compound	functional	minimum optical phonon frequency ω<sub>min</sub> at the Γ point (imaginary modes negative) [cm-1]
anti-K2NiF4-type Sr<sub>4</sub>Sb<sub>2</sub>O	SevenNet-0 (machine-learned potential)	32.80